With rev-vdW-DF2, we obtain for the dissociation of adsorbed IrH(PF3) into adsorbed Ir(PF3) and H on the Al/Ir-terminated IrAl(110) surface a Ir-H distance in the transition state (breaking bond) of 2.75 Å, a magnitude of the transition state's imaginary frequency (rigid slab) of 419 cm-1, a net Bader charge on the adsorbate in the transition state of -1.20 e and a zero-point correction to the forward barrier of -0.07 eV.